crystal; symmetry; case; expt.; method; remark; result
GeHfO8PbSi; Imm2; -; -; SevenNet-0 (machine-learned potential); -; bulk modulus 190 GPa
CaHfLa2Zn4; R-3m; -1% uniaxial strain along [0001]; -; DFT-PBEsol; -; volume 22.5 Å³/atom
Co2IrNi; P-6m2; -; -; WC; -; "density of states within about 0.2 eV of the Fermi level 1.156 states/eV per atom; mean Fermi velocity 2.903 10⁵ m/s; spin polarisation near the Fermi level -32.84 %; largest spin moment on one atom 1.839 μB"
MgSnGe2Sb4; Cm; +3% uniaxial strain along [010]; -; DFT (LDA); -; calculated band gap 0.00 eV
LaLuNbO8Ta; P2; -; -; DFT-r2SCAN; -; volume 12.9 Å³/atom
Cs2I6SnZn; P4/m; -; -; PET-OMat-S (machine-learned potential); -; elastic constant C44 6.84 GPa
CuInTe2; R3m; +1.6% biaxial strain in the (0001) plane; -; PET-OMAD-S (machine-learned potential); -; "energy relative to the unstrained cell 4.406 meV/atom; mean in-plane stress, positive in tension 1.448 GPa"
HfSnSeS3; -; sheet, +0.8% uniaxial strain in its plane, at right angles to a shortest lattice vector; -; PET-OMat-S (machine-learned potential); -; "energy relative to the unstrained cell 0.451 meV/atom; uniaxial stress, positive in tension 0.440 N/m"
O6Si2Sn; C222; on the lattice of GeSi2O6; -; DFT-PBE; -; calculated smallest direct gap 3.457 eV
YNiF6; P42/mcm; -; -; PBE+U; -; "lattice constant a 4.816 Å; lattice constant c 8.445 Å"
Co2CuPtAl4; P1; -0.8% uniaxial strain along [001]; -; DFT-r2SCAN; -; "lattice constant a 4.680 Å; lattice constant b 4.692 Å; lattice constant c 4.652 Å; density 7.876 g/cm³; mean distance to the nearest neighbour 2.407 Å; shortest distance from Pt to its first shell of neighbours 2.486 Å"
pyrite-type PdS2; Pa-3; -; -; DFT-PBEsol; -; density of states within about 0.4 eV of the Fermi level 0.557 states/eV per atom
H2Mg2O5Si; Imm2; -; -; DFT-PBEsol; -; volume 11.6 Å³/atom
Sn5C4Ge; R3m; +0.75% biaxial strain in the (0001) plane; -; rev-vdW-DF2; -; "lattice constant a 3.698 Å; lattice constant c 46.83 Å; density 6.415 g/cm³; mean distance to the nearest neighbour 2.243 Å; shortest distance from Ge to its first shell of neighbours 2.535 Å; longest distance from Ge to its first shell of neighbours 2.660 Å"
AlN4Sc2Y; P2/m; -; -; DFT-PBE; -; volume 11.7 Å³/atom
Co2Ni2Pt; R-3m; +1.6% biaxial strain in the (0001) plane, other dimensions held; -; DFT-PBE; -; net magnetic moment 1.04 μB/atom
AlGaSe3; Cm; -; -; PBE+D3(BJ); -; mean electron effective mass 0.17 m_e
Ti3NbAl2C2; P-3m1; P-3m1 order with 17% unlike pairs; -; SevenNet-l3i5 (machine-learned potential); -; volume 14.2 Å³/atom
ordered Ta1.5Nb1.5Ga; Pmm2; -; -; WC; -; density of states within about 0.2 eV of the Fermi level 1.333 states/eV per atom
ordered W0.25Mo0.75S3; -; two-dimensional structure; -; DFT-HSE06; doubtful: this k-mesh is coarse for a metal; work function 5.52 eV
cubic perovskite lanthanum gallium oxide; -; -; LaGaO3 (orthorhombic perovskite, Pnma): band gap = 4.4 eV; DFT-PBE; -; calculated band gap 0.00 eV
GeSc2Te4; I-4m2; -; -; DFT-PBEsol; without LO-TO splitting; highest zone-center phonon frequency 225 cm-1
Sc2Ru3Ni3C2; P-4m2; -1% biaxial strain in the (001) plane; -; DFT-PBE; -; strain normal to the (001) plane 0.839 %
Cs2Pb2Cl3I3; Pmm2; at 1.5 GPa; -; PET-OMAD-S+D3(BJ) (machine-learned potential); -; volume 37.7 Å³/atom
ordered Ge1.5Si1.5N4; R3; +0.5% biaxial strain in the (0001) plane; -; DFT-PBE; doubtful; hole mass (harmonic mean over directions) 1.453 m_e
TiMoCN; Cm; -2.4% biaxial strain in the (001) plane; -; DFT (LDA); -; volume 10.1 Å³/atom
AlAsPdTi; Pmn21; -0.8% uniaxial strain along [010]; -; DFT-PBE; -; "lattice constant a 3.599 Å; lattice constant b 5.778 Å; lattice constant c 6.558 Å; density 6.240 g/cm³; mean distance to the nearest neighbour 2.549 Å; shortest distance from As to its first shell of neighbours 2.558 Å"
NbS5Ta; Amm2; -; -; DFT-PBEsol; -; "density 4.322 g/cm³; mean distance to the nearest neighbour 2.371 Å; lattice constant a 4.723 Å; lattice constant b 4.859 Å; lattice constant c 14.54 Å; mean distance from the S site to its first shell of neighbours 2.406 Å"
α-quartz silicon(IV) oxide; P3221; at 5 GPa; -; PBE+D3(BJ); doubtful; hole mass (harmonic mean over directions) 3.192 m_e
Pt3GeSe4; -; sheet; -; DFT-PBE; doubtful; electron affinity 5.25 eV
MgO4Sn2Zn; P4mm; -; -; DFT (LDA); -; calculated smallest direct gap 1.546 eV
Na4ZrCO6; C2; +3% biaxial strain in the (010) plane; -; PBE0@PBE; -; calculated band gap 5.63 eV